Computed values

Crystal; Space group; System; Method; Result
V2W; Fmmm; (115) surface; DFT (r2SCAN); work function Φ 4.39 eV
V2Fe2RuTe; I4/mmm, tetragonal; -; r2SCANh; "D_calc 6.82 g/cm³; energy relative to the most stable decomposition products 291 meV/atom"
NiZn5As4; P-42m; -; DFT (r2SCAN); "largest atomic magnetic moment 0.55 μ_B; μ_0M_s 0.00 T; magnitude of the spin polarisation of the Fermi-level density of states 0.00 %; ferromagnetic stabilization energy relative to the lowest competing magnetic order -20 meV per magnetic atom"
Na2CuVO4; Pc, monoclinic; -; the study of doping limits (r2SCAN, against HSE06's band edges); n-type Fermi-level pinning position below the conduction band edge 1.52 eV
betaII-Li3VO4; -; neutral v_O center, O-rich growth conditions; DFT (r2SCAN); defect formation energy 5.66 eV
BiMg2ScO6; R3, rhombohedral; -; hybrid DFT (HSE06); calculated Eg 3.50 eV
ordered Mg0.5Cd0.5S; Pna2_1, orthorhombic; -; the study of doping limits (r2SCAN, against HSE06's band edges); "lowest Fermi level attainable by p-type doping, referenced to the VBM 0.30 eV; n-type Fermi-level pinning position below the conduction band edge -0.36 eV"
NaSr4SnSe4; P-4, tetragonal; -; DFT (r2SCAN); "shear modulus of elasticity 23 GPa; modulus of elasticity in tension 58 GPa"
LuHfN2; R-3m, rhombohedral; -; DFT (r2SCAN); net magnetic moment μ 0.00 μB per atom
takedaite (Ca3(BO3)2); -; -; DFT (r2SCAN); "weighted surface energy γ̄ (Wulff shape) 0.92 J/m2; dominant facet family's share of the equilibrium crystal shape (ECS) area 36 %; flatness of the crystal's equilibrium form 1.62; elongation of the equilibrium morphology 1; Wulff crystal sphericity 0.90; E_form (5 nm NP) -3.058 eV per atom"
CsTl(SeH)2; I4/m, tetragonal; -; r2SCAN+rVV10; E_form -0.55 eV per atom
SrYGaGeO6; Pc, monoclinic; -; r2SCAN+rVV10; net magnetic moment μ 0.00 μB per atom